Simulation summary

Calculations on the Σ59 (553)[1-10] symmetric tilt grain boundary in fluorite NiSi2 with DFT-r2SCAN yield a d_min(Ni-Ni) of 2.92 angstrom, a minimum Ni–Si separation of 2.22 angstrom and a d_min(Si-Si) of 2.24 angstrom.